Calculated properties

With transition-state theory on optB88-vdW//r2SCAN+rVV10, we obtain for the reaction [C6H6N]* + Ru(cymene)(chd) → [C6H6N]Ru(cymene)* + chd (Ru(cymene)(chd) = (1,3-cyclohexadiene)(p-cymene)ruthenium) at a full inhibitor layer of aniline (bound by aniline → C6H6N* + ½ H2; 4.5 per nm²), less one molecule per cell, on bare TiN(100) (1.78 nm² cell, gas at 10 Pa) (remark: not checked against measurements; a spectator ligand has slipped on or left its metal; an unconfirmed saddle; with estimated vibrations) a log10 of the reaction probability at 250 °C of -21.1.
With transition-state theory on r2SCAN+rVV10, we obtain for the reaction O-H* + Hf(NEtMe)4 → O-Hf(NEtMe)3* + HNEtMe (Hf(NEtMe)4 = tetrakis(ethylmethylamido)hafnium) on amorphous HfO2 with 6.7 OH/nm² (in-plane cell area 1.19 nm², pressure of the gas 10 Pa) (remark: this method missed its lab check on sticking probabilities; an upper limit; one patch of a glass that a learned potential made) a log10 of the reaction probability at 250 °C of 0.0.
Calculations on the reaction Hf(OtBu)4 → C16H35HfO4* + H* (by C-H scission, on the surface's metal atoms; Hf(OtBu)4 = tetrakis(tert-butoxo)hafnium) on Ru(0001) + (2×2)-O_hcp at θ = 1/4 (in-plane cell area 1.76 nm², pressure of the gas 10 Pa) with transition-state theory on rev-vdW-DF2//r2SCAN+rVV10 (remark: this method missed its lab check on sticking probabilities; with estimated vibrations) yield a log10 of the reaction probability at 250 °C of -0.9.